{"compound": "layered lithium cobalt oxide", "space_group": "No. 166", "method": "AM05", "hole mass (harmonic mean over directions) [m_e]": 3.878}
{"compound": "orthorhombic ordered Mg₀.₅Zn₀.₅Br₂", "space_group": "No. 65", "method": "GGA-PBE", "hole mass (harmonic mean over directions) [m_e]": 1.385}